DFT results

According to transition-state theory on ωB97M-V//PBE0-D3(BJ), the gas-phase reaction Mo(Me-amd)3 + NH3 → Mo(NH2)(Me-amd)2 + HMe-amd (Me-amd: N,N'-dimethylacetamidinato) (remark: not checked against measurements; the saddle lies below the separated products; a ground state's spin is unsure; the reactants first form a complex; the barrier from the reactants' complex may be much higher) has a log10 of the rate per molecule in s⁻¹ at a co-reactant partial pressure of 100 Pa and 200 °C of -2.4, a log10 of the rate per molecule in s⁻¹ at a co-reactant partial pressure of 100 Pa and 300 °C of -0.3 and a log10 of the rate per molecule in s⁻¹ at a co-reactant partial pressure of 100 Pa and 400 °C of 1.1.
According to transition-state theory on PBE0-D3(BJ), the gas-phase reaction W(NtBu)2(NMe2)2 + H2O → W(NtBu)2(NMe2)(OH) + HNMe2 (remark: not checked against measurements; the barrier from the reactants' complex may be much higher) has a log10 of the rate per molecule in s⁻¹ at a co-reactant partial pressure of 100 Pa and 200 °C of -1.2, a log10 of the rate per molecule in s⁻¹ at a co-reactant partial pressure of 100 Pa and 300 °C of -0.8 and a log10 of the rate per molecule in s⁻¹ at a co-reactant partial pressure of 100 Pa and 400 °C of -0.4.
According to transition-state theory on ωB97M-V//PBE0-D3(BJ), the gas-phase reaction Ge(OMe)4 + HF → GeF(OMe)3 + MeOH (remark: not checked against measurements; the barrier from the reactants' complex may be much higher) has a log10 of the rate per molecule in s⁻¹ at a co-reactant partial pressure of 100 Pa and 200 °C of 0.0, a log10 of the rate per molecule in s⁻¹ at a co-reactant partial pressure of 100 Pa and 300 °C of 0.5 and a log10 of the rate per molecule in s⁻¹ at a co-reactant partial pressure of 100 Pa and 400 °C of 0.8.
According to transition-state theory on CCSD(T)//ωB97M-V, the gas-phase reaction Ir(hfac)(CO)2 + H2 → IrH(CO)2 + Hhfac (hfac: hexafluoroacetylacetonato) (remark: not checked against measurements; the saddle lies below the separated products; oxidative addition wasn't searched) has a log10 of the rate per molecule in s⁻¹ at a co-reactant partial pressure of 100 Pa and 200 °C of -9.9, a log10 of the rate per molecule in s⁻¹ at a co-reactant partial pressure of 100 Pa and 300 °C of -6.2 and a log10 of the rate per molecule in s⁻¹ at a co-reactant partial pressure of 100 Pa and 400 °C of -4.3.
According to transition-state theory on ωB97M-V//PBE0-D3(BJ), the gas-phase reaction Ir(EtCp)(CO)2 + H2 → IrH(CO)2 + EtCpH (remark: not checked against measurements; the saddle lies below the separated products; oxidative addition wasn't searched) has a log10 of the rate per molecule in s⁻¹ at a co-reactant partial pressure of 100 Pa and 200 °C of -14.4, a log10 of the rate per molecule in s⁻¹ at a co-reactant partial pressure of 100 Pa and 300 °C of -11.2 and a log10 of the rate per molecule in s⁻¹ at a co-reactant partial pressure of 100 Pa and 400 °C of -9.0.
At the transition-state theory on r2SCAN-D4//PBE0-D3(BJ) level, the gas-phase reaction In(OiPr)3 + H2S → In(OiPr)2(SH) + iPrOH (remark: not checked against measurements; the saddle lies below the separated products; the reactants first form a complex; the barrier from the reactants' complex may be much higher) shows a log10 of the rate per molecule in s⁻¹ at a co-reactant partial pressure of 100 Pa and 300 °C of 6.8 and a log10 of the rate per molecule in s⁻¹ at a co-reactant partial pressure of 100 Pa and 400 °C of 6.1.
According to transition-state theory on r2SCAN-D4//PBE0-D3(BJ), the gas-phase reaction SiHMe(OEt)2 + HF → SiHF(OEt)2 + CH4 (remark: not checked against measurements; the barrier from the reactants' complex may be much higher) has a log10 of the rate per molecule in s⁻¹ at a co-reactant partial pressure of 100 Pa and 200 °C of -10.5, a log10 of the rate per molecule in s⁻¹ at a co-reactant partial pressure of 100 Pa and 300 °C of -8.4 and a log10 of the rate per molecule in s⁻¹ at a co-reactant partial pressure of 100 Pa and 400 °C of -6.8.
At the transition-state theory on CCSD(T)//PBE0-D3(BJ) level, the gas-phase reaction Co(acac)(CO)2 + H2 → CoH(CO)2 + Hacac (acac: acetylacetonato) (remark: not checked against measurements; the saddle lies below the separated products; a ground state's spin is unsure; a large T1 diagnostic; oxidative addition wasn't searched) shows a log10 of the rate per molecule in s⁻¹ at a co-reactant partial pressure of 100 Pa and 200 °C of -10.0, a log10 of the rate per molecule in s⁻¹ at a co-reactant partial pressure of 100 Pa and 300 °C of -6.4 and a log10 of the rate per molecule in s⁻¹ at a co-reactant partial pressure of 100 Pa and 400 °C of -4.1.
At the transition-state theory on PBE0-D3(BJ) level, the gas-phase reaction W(OiPr)6 + H2O → W(OH)(OiPr)5 + iPrOH (remark: not checked against measurements; the barrier from the reactants' complex may be much higher) shows a log10 of the rate per molecule in s⁻¹ at a co-reactant partial pressure of 100 Pa and 200 °C of -8.4, a log10 of the rate per molecule in s⁻¹ at a co-reactant partial pressure of 100 Pa and 300 °C of -6.6 and a log10 of the rate per molecule in s⁻¹ at a co-reactant partial pressure of 100 Pa and 400 °C of -5.3.
At the transition-state theory on PBE0-D3(BJ) level, the gas-phase reaction MoCpEt(CO)3 + NH3 → MoEt(NH2)(CO)3 + CpH (remark: not checked against measurements; the saddle lies below the separated products; the barrier from the reactants' complex may be much higher) shows a log10 of the rate per molecule in s⁻¹ at a co-reactant partial pressure of 100 Pa and 200 °C of -17.1, a log10 of the rate per molecule in s⁻¹ at a co-reactant partial pressure of 100 Pa and 300 °C of -13.7 and a log10 of the rate per molecule in s⁻¹ at a co-reactant partial pressure of 100 Pa and 400 °C of -11.2.
According to transition-state theory on ωB97M(2)//PBE0-D3(BJ), the gas-phase reaction AsH2(tBu) + H2O → AsH2(OH) + isobutane (remark: not checked against measurements; the barrier from the reactants' complex may be much higher) has a log10 of the rate per molecule in s⁻¹ at a co-reactant partial pressure of 100 Pa and 200 °C of -27.6, a log10 of the rate per molecule in s⁻¹ at a co-reactant partial pressure of 100 Pa and 300 °C of -22.3 and a log10 of the rate per molecule in s⁻¹ at a co-reactant partial pressure of 100 Pa and 400 °C of -18.6.
According to transition-state theory on ωB97M(2)//PBE0-D3(BJ), the gas-phase reaction Nb(OtBu)5 + NH3 → Nb(NH2)(OtBu)4 + tBuOH (remark: not checked against measurements; the saddle lies below the separated products; the barrier from the reactants' complex may be much higher) has a log10 of the rate per molecule in s⁻¹ at a co-reactant partial pressure of 100 Pa and 200 °C of -1.0, a log10 of the rate per molecule in s⁻¹ at a co-reactant partial pressure of 100 Pa and 300 °C of -0.6 and a log10 of the rate per molecule in s⁻¹ at a co-reactant partial pressure of 100 Pa and 400 °C of -0.3.
At the transition-state theory on r2SCAN-D4//PBE0-D3(BJ) level, the gas-phase reaction In(OEt)3 + H2S → In(OEt)2(SH) + EtOH (remark: not checked against measurements; the reactants first form a complex; the barrier from the reactants' complex may be much higher) shows a log10 of the rate per molecule in s⁻¹ at a co-reactant partial pressure of 100 Pa and 300 °C of 6.5 and a log10 of the rate per molecule in s⁻¹ at a co-reactant partial pressure of 100 Pa and 400 °C of 5.8.
According to transition-state theory on PBE0-D3(BJ), the gas-phase reaction ZrCp2Cl2 + HF → ZrCpFCl2 + CpH (remark: not checked against measurements; the barrier from the reactants' complex may be much higher) has a log10 of the rate per molecule in s⁻¹ at a co-reactant partial pressure of 100 Pa and 200 °C of -7.0, a log10 of the rate per molecule in s⁻¹ at a co-reactant partial pressure of 100 Pa and 300 °C of -5.3 and a log10 of the rate per molecule in s⁻¹ at a co-reactant partial pressure of 100 Pa and 400 °C of -4.2.
According to transition-state theory on PBE0-D3(BJ), the gas-phase reaction Ag(iPr-amd) + H2O → Ag(OH) + HiPr-amd (iPr-amd: N,N'-diisopropylacetamidinato) (remark: not checked against measurements; the saddle lies below the separated products; the reactants first form a complex; the barrier from the reactants' complex may be much higher) has a log10 of the rate per molecule in s⁻¹ at a co-reactant partial pressure of 100 Pa and 200 °C of 2.0, a log10 of the rate per molecule in s⁻¹ at a co-reactant partial pressure of 100 Pa and 300 °C of 3.0 and a log10 of the rate per molecule in s⁻¹ at a co-reactant partial pressure of 100 Pa and 400 °C of 3.8.
At the transition-state theory on PBE0-D3(BJ) level, the gas-phase reaction As(NEt2)3 + H2O → As(NEt2)2(OH) + HNEt2 (remark: not checked against measurements; the barrier from the reactants' complex may be much higher) shows a log10 of the rate per molecule in s⁻¹ at a co-reactant partial pressure of 100 Pa and 200 °C of -5.8, a log10 of the rate per molecule in s⁻¹ at a co-reactant partial pressure of 100 Pa and 300 °C of -4.4 and a log10 of the rate per molecule in s⁻¹ at a co-reactant partial pressure of 100 Pa and 400 °C of -3.5.
According to transition-state theory on ωB97M(2)//PBE0-D3(BJ), the gas-phase reaction BEt3 + H2O → BEt2(OH) + C2H6 (remark: not checked against measurements; the barrier from the reactants' complex may be much higher) has a log10 of the rate per molecule in s⁻¹ at a co-reactant partial pressure of 100 Pa and 200 °C of -7.9, a log10 of the rate per molecule in s⁻¹ at a co-reactant partial pressure of 100 Pa and 300 °C of -6.1 and a log10 of the rate per molecule in s⁻¹ at a co-reactant partial pressure of 100 Pa and 400 °C of -4.9.
According to transition-state theory on ωB97M-V, the gas-phase reaction In(iPr-fmd)3 + H2O → In(OH)(iPr-fmd)2 + HiPr-fmd (iPr-fmd: N,N'-diisopropylformamidinato) (remark: not checked against measurements; the saddle lies below the separated products; the reactants first form a complex; the barrier from the reactants' complex may be much higher) has a log10 of the rate per molecule in s⁻¹ at a co-reactant partial pressure of 100 Pa and 200 °C of 5.3, a log10 of the rate per molecule in s⁻¹ at a co-reactant partial pressure of 100 Pa and 300 °C of 5.8 and a log10 of the rate per molecule in s⁻¹ at a co-reactant partial pressure of 100 Pa and 400 °C of 5.4.
According to transition-state theory on CCSD(T)//PBE0-D3(BJ), the gas-phase reaction HfCp2Cl2 + H2O → HfCpCl2(OH) + CpH (remark: not checked against measurements; the barrier from the reactants' complex may be much higher) has a log10 of the rate per molecule in s⁻¹ at a co-reactant partial pressure of 100 Pa and 200 °C of -7.4, a log10 of the rate per molecule in s⁻¹ at a co-reactant partial pressure of 100 Pa and 300 °C of -5.6 and a log10 of the rate per molecule in s⁻¹ at a co-reactant partial pressure of 100 Pa and 400 °C of -4.4.
According to transition-state theory on PBE0-D3(BJ), the gas-phase reaction MoOBr3 + NH3 → MoOBr2(NH2) + HBr (remark: not checked against measurements; the barrier from the reactants' complex may be much higher) has a log10 of the rate per molecule in s⁻¹ at a co-reactant partial pressure of 100 Pa and 200 °C of -3.2, a log10 of the rate per molecule in s⁻¹ at a co-reactant partial pressure of 100 Pa and 300 °C of -2.2 and a log10 of the rate per molecule in s⁻¹ at a co-reactant partial pressure of 100 Pa and 400 °C of -1.5.
At the transition-state theory on ωB97M(2)//PBE0-D3(BJ) level, the gas-phase reaction Si(NMe2)4 + H2O → Si(NMe2)3(OH) + HNMe2 (remark: not checked against measurements; the barrier from the reactants' complex may be much higher) shows a log10 of the rate per molecule in s⁻¹ at a co-reactant partial pressure of 100 Pa and 200 °C of -9.6, a log10 of the rate per molecule in s⁻¹ at a co-reactant partial pressure of 100 Pa and 300 °C of -7.6 and a log10 of the rate per molecule in s⁻¹ at a co-reactant partial pressure of 100 Pa and 400 °C of -6.1.
According to transition-state theory on PBE0-D3(BJ), the gas-phase reaction Sn(acac)2 + H2O → Sn(OH)(acac) + Hacac (acac: acetylacetonato) (remark: not checked against measurements; the barrier from the reactants' complex may be much higher) has a log10 of the rate per molecule in s⁻¹ at a co-reactant partial pressure of 100 Pa and 200 °C of -4.0, a log10 of the rate per molecule in s⁻¹ at a co-reactant partial pressure of 100 Pa and 300 °C of -2.9 and a log10 of the rate per molecule in s⁻¹ at a co-reactant partial pressure of 100 Pa and 400 °C of -2.1.
At the transition-state theory on r2SCAN-D4//PBE0-D3(BJ) level, the gas-phase reaction GaMe2(OiPr) + H2O → GaMe(OH)(OiPr) + CH4 (remark: not checked against measurements; the barrier from the reactants' complex may be much higher) shows a log10 of the rate per molecule in s⁻¹ at a co-reactant partial pressure of 100 Pa and 200 °C of -3.0, a log10 of the rate per molecule in s⁻¹ at a co-reactant partial pressure of 100 Pa and 300 °C of -2.1 and a log10 of the rate per molecule in s⁻¹ at a co-reactant partial pressure of 100 Pa and 400 °C of -1.5.
According to transition-state theory on ωB97M(2)//PBE0-D3(BJ), the gas-phase reaction Sn(NEt2)4 + HF → SnF(NEt2)3 + HNEt2 (remark: not checked against measurements; the reactants first form a complex; the barrier from the reactants' complex may be much higher) has a log10 of the rate per molecule in s⁻¹ at a co-reactant partial pressure of 100 Pa and 300 °C of 6.2 and a log10 of the rate per molecule in s⁻¹ at a co-reactant partial pressure of 100 Pa and 400 °C of 5.6.